Q: What does DFT (r2SCAN) give for the ($\bar{1}$21) facet of MgSn$_{3}$O$_{7}$ (P$\bar{1}$)?
A: The surface energy γ is 1.24 J/m^2.

Task: estimate the DFT (r2SCAN) result for the (110) facet of GdCu$_{2}$O$_{4}$ (C2/c) (remark: may be polar).
Answer: surface energy γ 1.49 J/m^2

Q: What does DFT (r2SCAN) give for the (110) facet of Ti$_{9}$Ni$_{2}$Ru$_{18}$B$_{8}$ (P4/mbm)?
A: The surface energy γ is 2.64 J/m^2.

Q: What does DFT (r2SCAN) give for the (031) facet of WCoSi (Ama2) (non-spin-polarized)?
A: The surface energy γ is 3.08 J/m^2.

Q: What does DFT (r2SCAN) give for the (011) facet of Pt$_{2}$Sc$_{2}$O$_{7}$ (Imma) (remark: may be polar)?
A: The surface energy γ is 1.58 J/m^2.

Task: estimate the DFT (r2SCAN) result for the (001) facet of Pt$_{4}$CuAl (C2/m).
Answer: surface energy γ 1.30 J/m^2

Task: estimate the DFT (r2SCAN) result for the (001) facet of HfZr$_{2}$Ni$_{2}$ (C2/m) (non-spin-polarized).
Answer: surface energy γ 1.76 J/m^2

Q: What does DFT (r2SCAN) give for the (30-1) surface of Al5P3Te3 (Cc) (remark: may be polar)?
A: The surface energy γ is 0.70 J/m^2.

Q: What does r2SCAN+rVV10 give for the (21-31) surface of Bi3B4Br5 (R3) (remark: perhaps lowered by a distortion)?
A: The surface energy γ is 0.28 J/m^2.

Q: What does DFT (r2SCAN) give for the (001) facet of Rb$_{7}$LiPb$_{8}$O$_{12}$ (P1)?
A: The surface energy γ is 0.37 J/m^2.

Q: What does DFT (r2SCAN) give for the (101) facet of VNi$_{2}$Be (P4/mmm) (non-spin-polarized)?
A: The surface energy γ is 2.94 J/m^2.

Task: estimate the DFT (r2SCAN) result for the (001) facet of Bi$_{3}$GaTa$_{11}$NbO$_{36}$ (P1).
Answer: surface energy γ 0.92 J/m^2

Task: estimate the DFT (r2SCAN) result for the (113) facet of Y$_{2}$Pd$_{5}$Si$_{2}$ (P4/mmm).
Answer: surface energy γ 1.45 J/m^2

Q: What does r2SCAN+rVV10 give for the (102) facet of AgCdBeAlS$_{4}$ (I$\bar{4}$)?
A: The surface energy γ is 0.71 J/m^2.

Q: What does DFT (r2SCAN) give for the (111) facet of VGaGe (Fdd2)?
A: The surface energy γ is 1.41 J/m^2.

Task: estimate the r2SCAN+rVV10 result for the (100) facet of KPtGa$_{4}$Ge$_{2}$ (Pmm2).
Answer: surface energy γ 0.76 J/m^2

Task: estimate the r2SCAN+rVV10 result for the (201) facet of K$_{2}$Pt$_{2}$V$_{2}$OS$_{7}$ (Pmn2$_{1}$) (remark: perhaps lowered by a distortion).
Answer: surface energy γ 0.45 J/m^2

Q: What does DFT (r2SCAN) give for the (10$\bar{2}$) facet of Y$_{2}$PdGa (P2$_{1}$/m)?
A: The surface energy γ is 1.16 J/m^2.

Task: estimate the DFT (r2SCAN) result for the (301) facet of NiRuSb$_{6}$ (Pn$\bar{3}$) (non-spin-polarized).
Answer: surface energy γ 0.92 J/m^2

Q: What does r2SCAN+rVV10 give for the (001) facet of V$_{5}$Te$_{6}$ (C2/m)?
A: The surface energy γ is 0.43 J/m^2.

Q: What does DFT (r2SCAN) give for the (111) facet of KBa$_{2}$VO$_{5}$ (I4/mcm) (remark: perhaps lowered by a distortion)?
A: The surface energy γ is 0.61 J/m^2.

Task: estimate the DFT-PBEsol result for the (11$\bar{2}$) facet of Ti$_{2}$Ir$_{2}$PtZn (C2/m).
Answer: surface energy γ 2.05 J/m^2

Q: What does DFT (r2SCAN) give for the (010) facet of TiMnCo (Cmcm)?
A: The surface energy γ is 2.39 J/m^2.

Q: What does DFT (r2SCAN) give for the (111) facet of MgFe$_{2}$Ir$_{4}$Be (I4$_{1}$/amd)?
A: The surface energy γ is 2.64 J/m^2.

Task: estimate the r2SCAN+rVV10 result for the (110) facet of ZnAl$_{2}$Te$_{2}$Se$_{2}$ (C2).
Answer: surface energy γ 0.56 J/m^2

Q: What does r2SCAN+U+rVV10 give for the (010) facet of Cu$_{3}$TiO$_{4}$ (P2/m) (remark: may be polar)?
A: The surface energy γ is 1.15 J/m^2.

Task: estimate the DFT (r2SCAN) result for the (100) facet of Ca$_{11}$Al$_{14}$O$_{32}$ (C2) (remark: perhaps lowered by a distortion).
Answer: surface energy γ 1.69 J/m^2

Q: What does r2SCAN+rVV10 give for the (001) facet of RbIr$_{2}$B$_{2}$ (I4/mmm)?
A: The surface energy γ is 0.53 J/m^2.

Task: estimate the r2SCAN+U+rVV10 result for the (0001) surface of W3Sb2O12 (R32).
Answer: surface energy γ 0.25 J/m^2

Task: estimate the DFT (r2SCAN) result for the (0001) surface of AgIn5Hf2(BO3)8 (P63/m).
Answer: surface energy γ 0.45 J/m^2

Task: estimate the DFT (r2SCAN) result for the (010) facet of NaNb$_{2}$O$_{4}$ (Pmmn).
Answer: surface energy γ 0.54 J/m^2

Q: What does r2SCAN+U give for the (0001) facet of TiVO$_{3}$ (R3c) (remark: may be polar)?
A: The surface energy γ is 1.55 J/m^2.